Computed values

* Hg₄SSe₂Te [#156]: DFT-PBEsol E_f -0.17 eV atom⁻¹
* AgGaSeTe [#160]: optB88-vdW E_f -0.03 eV atom⁻¹
* BaSrF₂I₂ [#166]: DFT-PBEsol E_f -2.67 eV atom⁻¹
* V2SnSiH2 [Pmm2]: DFT (LDA) (remark: doubtful: it includes the strain energy of another functional's geometry) E_f -0.20 eV atom⁻¹
* TaW₂MoS₈ [#25]: DFT-PBE (remark: doubtful: it includes the strain energy of another functional's geometry) E_f -0.92 eV atom⁻¹
* Ga₂In₂AsSb₃ [#6]: r2SCAN+rVV10 (remark: doubtful: it includes the strain energy of another functional's geometry) E_f -0.22 eV atom⁻¹
* SrZrC₄ [#12]: PET-OMat-S (machine-learned potential) E_f -0.02 eV atom⁻¹
* LiLaRu₂O₆ [#44]: DFT-PBEsol (remark: doubtful) E_f -1.82 eV atom⁻¹
* Si₄C₃Ge [#186]: LAK (remark: doubtful: it includes the strain energy of another functional's geometry) E_f 0.13 eV atom⁻¹
* Cd₃ZnS₃Se [#6]: DFT-PBEsol E_f -0.64 eV atom⁻¹
* NiZn [#187]: MACE-MPA-0 (machine-learned potential) E_f -0.15 eV atom⁻¹
* Li₂Pd₃SN₈ [#166]: DFT-r2SCAN (remark: doubtful: it includes the strain energy of another functional's geometry) E_f 0.82 eV atom⁻¹
* full-Heusler CrRu2Al [Fm-3m]: MACE-MPA-0 (machine-learned potential) (remark: not the ground state) E_f -0.37 eV atom⁻¹
* RhPt₂Ni [#156]: LAK (remark: doubtful: it includes the strain energy of another functional's geometry) E_f -0.05 eV atom⁻¹
* ordered CdS₀.₈Te₀.₂ [#160]: DFT-PBE E_f -0.59 eV atom⁻¹
* ScInO₃ [#155]: DFT-PBE (remark: doubtful: it includes the strain energy of another functional's geometry) E_f -2.51 eV atom⁻¹
* PbTiCSn [P3m1]: PET-OMat-S (machine-learned potential) (remark: doubtful: it includes the strain energy of another functional's geometry) E_f 0.36 eV atom⁻¹
* Fe₃Co₄Pt₅ [#47]: MACE-MPA-0 (machine-learned potential) E_f -0.16 eV atom⁻¹
* PdCoOSe [R3m]: DFT-r2SCAN (remark: doubtful: it includes the strain energy of another functional's geometry) E_f -0.43 eV atom⁻¹
* V₃MoSe₆Te₂ [#6]: rev-vdW-DF2 E_f -0.59 eV atom⁻¹
* Cu2BiS3 [P21/c]: DFT-PBE (remark: doubtful: it includes the strain energy of another functional's geometry) E_f -0.21 eV atom⁻¹
* Li₄SiCO₆ [#5]: MACE-MPA-0 (machine-learned potential) E_f -2.15 eV atom⁻¹
* CsRbLu2Se4 [P-1], P-1 order: PBE+D3(BJ) (remark: doubtful: it includes the strain energy of another functional's geometry) E_f -1.81 eV atom⁻¹
* In₇P₅As₂ [#5], C2-ordered, unlike-pair fraction 48%: SCAN (remark: doubtful: it includes the strain energy of another functional's geometry) E_f -0.33 eV atom⁻¹
* CsRbAgInI₆ [#216]: DFT-r2SCAN (remark: doubtful: it includes the strain energy of another functional's geometry) E_f -1.14 eV atom⁻¹
* InAuS3 [C2/c]: RPBE+D3 (remark: doubtful: it includes the strain energy of another functional's geometry) E_f -0.28 eV atom⁻¹
* ordered Mg₀.₂₅Hg₀.₇₅S [#6]: DFT-r2SCAN (remark: doubtful) E_f -0.55 eV atom⁻¹
* SrAl₂ZrO₆ [#155]: DFT-PBE E_f -3.00 eV atom⁻¹
* Ba₂ZrNbO₆ [#123]: DFT-PBE E_f -3.05 eV atom⁻¹
* Ti₃V₂N₅ [#71]: WC (remark: doubtful: it includes the strain energy of another functional's geometry) E_f -1.86 eV atom⁻¹
* CaZn₃O₄ [#25]: PW91 (remark: doubtful: it includes the strain energy of another functional's geometry) E_f -1.78 eV atom⁻¹
* LiZrNbCo [#25]: SevenNet-l3i5 (machine-learned potential) (remark: doubtful: it relaxed to a cell whose proportions differ from the given one's by over 8%) E_f 0.18 eV atom⁻¹